First-principles data

1. bare Mo(110), surface Mo atom (bonded to 10 Mo, and to Cl and Mo of the adsorbate; 0.1 Å above the adsorbate-free surface's top heavy atom) beside the adsorbed product of the step MoO2Cl* → MoO2* + Cl* (earlier: MoO2Cl2 dissociates at its bond to Cl), coverage 0.89 per nm²: RPBE ΔSCF on r2SCAN+rVV10 geometries (remark: its lab check passed, but had no case like this; the product may have lower forms) binding energy Eb of the molybdenum 3d5/2 level with respect to the Fermi energy after calibration to one experimental line 227.83 eV, molybdenum 3d5/2 core-electron binding energy shift (ΔCEBE) from the same level in the substrate -0.07 eV